α-cristobalite SiO2(101) surface with 4.9 single silanol groups per nm², band of the antisymmetric Si-C stretch of CH3 bonded to Si (mixed with the rock of CH3 bonded to Si; one mode per cell) at the reacting site before the step O-SiMe3* + InMe3 → O-InMe2* + SiMe4 (earlier: SiMe3(NMe2) binds at O-H and loses NMe2 as HNMe2), 1.6 nm² per periodic cell by r2SCAN+rVV10 (remark: not checked against measurements; less sure, as it couples to atoms that were held) -> infrared intensity I⊥ (per cell, field perpendicular to the surface plane) 0.1 km/mol